DFT results

At the DFT (r2SCAN) level, the (100) surface of In2Ga3P5 (space group I-4m2) (7.9 Å film) shows an electron affinity of 4.0 eV.
According to hybrid DFT (HSE06), the point defect N_O (site 1 of 3) in RuO2 (ruthenium(IV) oxide) (space group C2/m) (1/24 substitution) has a substitution energy of 2.3 eV.
According to AM05, a (001)-oriented Sr3SiO surface (space group Pnma) (d_slab = 3.5 Å) has an electron affinity of 1.0 eV.
According to DFT (LDA), CdHgMgO3 (space group Cc) (remark: doubtful: it includes the strain energy of another functional's geometry) has an energy of mixing from Hg2MgO3 and Cd2MgO3 in the Cmc21 structure of -1.853 meV/atom.
According to DFT (LDA), Hf2Ru (space group P4/mmm) (remark: doubtful: it includes the strain energy of another functional's geometry) has a formation energy of -0.5 eV per atom.
At the hybrid DFT (HSE06) level, a film, in (111) orientation, of Pd6Zn2B (thickness ≈ 9 Å, indices referred to the ordered cell, Ni substituted for the outermost Pd) shows a calculated band gap of 0.0 eV.
According to MVS, Nb3CN2 (space group R32) has a density of states within about 0.4 eV of the Fermi level of 0.351 states/eV per atom.
According to MACE-MPA-0 (machine-learned potential), MgY2S3 (space group I4/mmm) has an elastic constant C44 of 30.34 GPa, a Poisson's ratio (Hill average) of 0.278, a longitudinal speed of sound in a polycrystal of 6.005 km/s, a transverse speed of sound in a polycrystal of 3.330 km/s and an elastic Debye temperature of 404.0 K.
At the DFT (LDA) level, ordered Sc2Mo0.5W0.5O6 (space group Amm2) shows an electron effective mass of 2.20 electron masses.
According to hybrid DFT (HSE06), the point defect Co_Fe in LiMgFeO3 (space group C2) (1/8 substitution) (remark: doubtful) has a calculated widest gap near the Fermi level of 2.718 eV.
According to DFT (r2SCAN), the point defect V_N⁰ in ordered Sc1.5Al0.5N (space group P63/mmc) (48-atom simulation cell) has a density of states within about 0.4 eV of the Fermi level of 0.371 states/eV per atom.
According to HSE12s, the point defect Ni_Au in HfAuAg (space group P4/nmm) (1/8 substitution) has a density of states within about 0.4 eV of the Fermi level of 0.357 states/eV per atom.